crystal	symmetry	case	method	remark	result
hexagonal Hf2CAs	P6_3/mmc	-	LDA	-	DOS within ~0.2 eV of EF 0.510 states/eV per atom
tetragonal Re6IrCo	P4/mmm	-	LDA	-	DOS within ~0.2 eV of EF 0.810 states/eV per atom
Ta6V2Pd	Immm	+1.5% uniaxial strain along [010]	HSE06	-	DOS within ~0.2 eV of EF 0.657 states/eV per atom; E_strained − E_unstrained 2.602 meV per atom; tension-positive uniaxial stress 3.228 GPa
cubic Cu7Pb	Fm-3m	-	r2SCAN-L	-	DOS within ~0.2 eV of EF 0.287 states/eV per atom
rhombohedral NbSnPtTe6	R3	-	r2SCAN+SOC	doubtful	DOS within ~0.2 eV of EF 0.436 states/eV per atom
NiAs-type VS	P6_3/mmc	-	HSEsol	-	DOS within ~0.2 eV of EF 0.556 states/eV per atom; mean Fermi speed 4.548 10⁵ m/s
rhombohedral Ag2NiAl4	R-3m	-	HSE06	-	DOS within ~0.2 eV of EF 0.229 states/eV per atom
monoclinic SnHfSSe3	Pm	lattice fixed to that of SnTiSSe3	r2SCAN+rVV10	-	DOS within ~0.2 eV of EF 0.130 states/eV per atom; Hill-averaged shear modulus GH 22.89 GPa; Young's modulus (Voigt–Reuss–Hill average) 59.03 GPa; polycrystalline Poisson's ratio ν (Hill average) 0.289
tetragonal ReNi4	I4/m	-	PBEsol	-	DOS within ~0.2 eV of EF 0.692 states/eV per atom; Hill-averaged shear modulus GH 128.8 GPa; Young's modulus (Voigt–Reuss–Hill average) 334.4 GPa; C11 407.7 GPa; C12 193.6 GPa; C13 224.4 GPa
tetragonal Ti2Fe	I4/mmm	-	SCAN	-	DOS within ~0.2 eV of EF 1.085 states/eV per atom; mean Fermi speed 2.619 10⁵ m/s
trigonal PdAuSb2	P-3m1	P = 2 GPa	HSE06	-	DOS within ~0.2 eV of EF 0.323 states/eV per atom; mean Fermi speed 9.117 10⁵ m/s
tetragonal Pt2CoAl4	P4/mmm	-	WC	-	DOS within ~0.2 eV of EF 0.447 states/eV per atom; spin polarization near the Fermi level -18.38 %; largest local spin magnetic moment μ_spin 1.020 Bohr magnetons
trigonal CaMgCu2As2	P-3m1	-	PBEsol	-	DOS within ~0.2 eV of EF 0.070 states/eV per atom
tetragonal V3Pd2Pt	P4/mmm	+2.4% strain applied along the [110] axis	r²SCAN	-	DOS within ~0.2 eV of EF 0.818 states/eV per atom; E_strained − E_unstrained 4.190 meV per atom; tension-positive uniaxial stress 4.027 GPa
orthorhombic AlB2N2Sb	Imm2	lattice fixed to that of AlB2N2As	r²SCAN	-	DOS within ~0.2 eV of EF 0.159 states/eV per atom
Pd2Cu3Ni2	R3m	-	r2SCAN+rVV10	-	DOS within ~0.2 eV of EF 0.727 states/eV per atom; spin polarization near the Fermi level -49.27 %; largest local spin magnetic moment μ_spin 0.928 Bohr magnetons
hexagonal FeIr3	P6_3/mmc	lattice fixed to that of WIr3	PBEsol	-	DOS within ~0.2 eV of EF 1.205 states/eV per atom; spin polarization near the Fermi level 52.31 %; largest local spin magnetic moment μ_spin 2.699 Bohr magnetons
tetragonal Sc3Ru2Pt	P4/mmm	-	SCAN	-	DOS within ~0.2 eV of EF 0.437 states/eV per atom
trigonal NbSi2O6	P-31m	+1.5% strain applied along the [0001] axis	BLYP	-	DOS within ~0.2 eV of EF 0.648 states/eV per atom
hexagonal W2TiTe6	P-6m2	-	optB86b-vdW	-	DOS within ~0.2 eV of EF 0.252 states/eV per atom
monoclinic MnTiVO4	Cm	-	PBEsol	-	DOS within ~0.2 eV of EF 0.378 states/eV per atom; spin polarization near the Fermi level -58.54 %; largest local spin magnetic moment μ_spin 4.146 Bohr magnetons
orthorhombic LaScPtPdZn4	Amm2	-	SOGGA	-	DOS within ~0.2 eV of EF 0.597 states/eV per atom
CoPt4Ni3	I4/mmm	-	PBEsol	-	DOS within ~0.2 eV of EF 1.407 states/eV per atom; spin polarization near the Fermi level -58.12 %; largest local spin magnetic moment μ_spin 1.899 Bohr magnetons
TiNb2Al	P42/mmc	on the lattice of TiNb2Sn	HSE06	-	DOS within ~0.2 eV of EF 1.027 states/eV per atom